First-principles data

We ran DFT (r2SCAN) on orthorhombic Cu3 Ni1 in No. 62 and found that its bulk modulus B$_0$ is 179 GPa.
When monoclinic Se4 V1 Zr1 in No. 12 is calculated with r²SCAN+rVV10, the minimum vanadium–selenium bond distance d$_{min}$ is 2.54 Å and the minimum zirconium–selenium bond distance d$_{min}$ is 2.65 Å.